Relaxed structures from a DFT study of the etch step *AsH + HCl(g) → Cl (on 1 Ga) + *AsH-H (HCl splitting its H-Cl bond; once the site has reacted with 1 HCl) on bare GaAs(110)

They can include metastable forms, forms that only their symmetry keeps from distorting, and reference structures, such as a clean host or a free molecule. Many lattices were held, and may come from another functional. Learned potentials proposed many of the starting structures, and made any amorphous part.

A slab (30 As, 2 Cl, 30 Ga and 2 H atoms), relaxed in r2SCAN+rVV10 with the first 24 atoms held:
64
Lattice="11.9803 0 0 0 11.2952 0 0 0 25" pbc="T T F"
As 1.997 1.584 6
As 5.99 1.583 6.001
As 9.984 1.584 6
As 1.997 7.231 6
As 5.99 7.231 6
As 9.984 7.231 6
Ga 0 0.397 6.671
Ga 3.993 0.396 6.671
Ga 7.987 0.396 6.671
Ga 0 6.044 6.671
Ga 3.993 6.044 6.671
Ga 7.987 6.044 6.671
Ga 1.996 2.787 8.159
Ga 5.99 2.787 8.159
Ga 9.984 2.787 8.159
As 0 4.211 8.239
As 3.993 4.21 8.239
As 7.987 4.21 8.239
Ga 1.997 8.434 8.158
Ga 5.99 8.434 8.159
Ga 9.984 8.434 8.158
As 0 9.858 8.238
As 3.993 9.858 8.238
As 7.987 9.858 8.238
Ga 8.008 0 10.242
As 1.998 1.421 10.226
As 5.989 1.406 10.212
As 9.997 1.418 10.223
Ga 0.003 5.639 10.235
Ga 3.981 5.673 10.223
Ga 7.985 5.659 10.233
As 1.981 7.095 10.234
As 9.992 7.076 10.22
As 5.988 7.104 10.259
Ga 0.01 11.274 10.25
Ga 3.978 11.274 10.261
Ga 5.997 2.916 12.133
As 0.005 4.183 12.209
As 3.956 4.237 12.206
As 8.029 4.225 12.235
As 7.974 9.852 12.218
Ga 1.997 2.747 12.304
Ga 9.996 2.749 12.289
Ga 2.008 8.43 12.323
Ga 9.982 8.409 12.296
As 3.978 9.889 12.271
As 11.978 9.867 12.269
Ga 5.954 8.432 12.382
Ga 0.02 0.434 13.832
Ga 0.004 6.019 13.771
Ga 3.981 6.057 13.806
Ga 7.982 6.068 13.811
As 5.631 1.588 14.175
Ga 8.622 11.06 14.191
Ga 3.683 11.287 14.257
As 10.029 1.649 14.5
As 1.952 1.656 14.499
As 1.975 7.22 14.48
As 5.979 7.215 14.527
As 10.004 7.22 14.464
H 6.954 1.045 14.69
H 5.469 2.615 15.269
Cl 8.084 10.037 16.015
Cl 3.962 10.091 16.052
